Boltzmann equation in r²SCAN predicts that MnV₂O₅ (space group Cmcm) has a relative coherence contribution to the lattice thermal conductivity at 300 K (r2SCAN) of 5.54 % and a mode-averaged phonon linewidth normalized by frequency at 300 K with the r2SCAN meta-GGA of 2.5 %.
Boltzmann equation in r²SCAN predicts that Zn₂InGaO₅ (space group P6₃/mmc) has a relative coherence contribution to the lattice thermal conductivity at 300 K (r2SCAN) of 1.15 %, a κ_L,max/κ_L,min at 300 K (r2SCAN, BTE) of 1.81, a lattice thermal conductivity along the least conductive direction at 300 K (BTE, r2SCAN) of 15.14 W m⁻¹ K⁻¹, a mode-averaged phonon linewidth normalized by frequency at 300 K with the r2SCAN meta-GGA of 1.3 % and a directionally averaged lattice thermal conductivity κ_L at 300 K from the r2SCAN phonon BTE of 23.28 W m⁻¹ K⁻¹.
Experimentally, MgSiN2 (Pna21) has a thermal conductivity of 23 W/(m K) (ceramic, 300 K). Boltzmann equation in r²SCAN gives orthorhombic MgSiN2 (space group Pna21) a relative coherence contribution to the lattice thermal conductivity at 300 K (r2SCAN) of 0.53 %, a κ_L,max/κ_L,min at 300 K (r2SCAN, BTE) of 1.13, a lattice thermal conductivity along the least conductive direction at 300 K (BTE, r2SCAN) of 53.65 W m⁻¹ K⁻¹, a mode-averaged phonon linewidth normalized by frequency at 300 K with the r2SCAN meta-GGA of 0.4 % and a directionally averaged lattice thermal conductivity κ_L at 300 K from the r2SCAN phonon BTE of 58.30 W m⁻¹ K⁻¹.
Boltzmann equation in r²SCAN gives CaMg3O4 (space group Pm-3m) a relative coherence contribution to the lattice thermal conductivity at 300 K (r2SCAN) of 5.32 %, a κ_L,max/κ_L,min at 300 K (r2SCAN, BTE) of 1.00, a lattice thermal conductivity along the least conductive direction at 300 K (BTE, r2SCAN) of 13.44 W m⁻¹ K⁻¹, a mode-averaged phonon linewidth normalized by frequency at 300 K with the r2SCAN meta-GGA of 3.8 % and a directionally averaged lattice thermal conductivity κ_L at 300 K from the r2SCAN phonon BTE of 13.44 W m⁻¹ K⁻¹.
Measurements on Cu2SiS3 (Cmc21) find a thermal conductivity of 2.3 W/(m K) (high-temperature form, 300 K). Boltzmann equation in r²SCAN gives Cu₂SiS₃ (space group Cmc2₁) a relative coherence contribution to the lattice thermal conductivity at 300 K (r2SCAN) of 1.90 %, a κ_L,max/κ_L,min at 300 K (r2SCAN, BTE) of 1.12, a lattice thermal conductivity along the least conductive direction at 300 K (BTE, r2SCAN) of 5.76 W m⁻¹ K⁻¹, a mode-averaged phonon linewidth normalized by frequency at 300 K with the r2SCAN meta-GGA of 3.0 % and a directionally averaged lattice thermal conductivity κ_L at 300 K from the r2SCAN phonon BTE of 6.01 W m⁻¹ K⁻¹.
Boltzmann equation in r²SCAN gives ferroelectric perovskite CdTiO₃ (space group Pna2₁) a relative coherence contribution to the lattice thermal conductivity at 300 K (r2SCAN) of 30.75 %, a κ_L,max/κ_L,min at 300 K (r2SCAN, BTE) of 1.28, a lattice thermal conductivity along the least conductive direction at 300 K (BTE, r2SCAN) of 2.87 W m⁻¹ K⁻¹, a mode-averaged phonon linewidth normalized by frequency at 300 K with the r2SCAN meta-GGA of 4.9 % and a directionally averaged lattice thermal conductivity κ_L at 300 K from the r2SCAN phonon BTE of 3.33 W m⁻¹ K⁻¹.
As measured, LiNbO3 (R3c) has a thermal conductivity of 4.6 W/(m K). Boltzmann equation in r²SCAN predicts that ferroelectric LiNbO₃ has a relative coherence contribution to the lattice thermal conductivity at 300 K (r2SCAN) of 10.13 %, a κ_L,max/κ_L,min at 300 K (r2SCAN, BTE) of 1.34, a lattice thermal conductivity along the least conductive direction at 300 K (BTE, r2SCAN) of 4.12 W m⁻¹ K⁻¹, a mode-averaged phonon linewidth normalized by frequency at 300 K with the r2SCAN meta-GGA of 3.0 % and a directionally averaged lattice thermal conductivity κ_L at 300 K from the r2SCAN phonon BTE of 4.59 W m⁻¹ K⁻¹.
Boltzmann equation in r²SCAN gives BaCaMgP2 (space group Cmc21) a relative coherence contribution to the lattice thermal conductivity at 300 K (r2SCAN) of 4.40 %, a κ_L,max/κ_L,min at 300 K (r2SCAN, BTE) of 1.77, a lattice thermal conductivity along the least conductive direction at 300 K (BTE, r2SCAN) of 2.04 W m⁻¹ K⁻¹, a mode-averaged phonon linewidth normalized by frequency at 300 K with the r2SCAN meta-GGA of 1.7 % and a directionally averaged lattice thermal conductivity κ_L at 300 K from the r2SCAN phonon BTE of 2.74 W m⁻¹ K⁻¹.